Calculated properties

Within r²SCAN, YSc$_{2}$As$_{3}$ (No. 71) is found to have a colour parameter L* of 70, a color coordinate a* of 0.00, a b* coordinate in CIELAB colour space of 1 and a metric chroma C*$_{ab}$ of 1.
Ti6Ir5Cu (Cmmm) was studied in r²SCAN, where its colour parameter L* equals 76, its color coordinate a* equals 2, its b* coordinate in CIELAB colour space equals 1 and its metric chroma C*$_{ab}$ equals 2.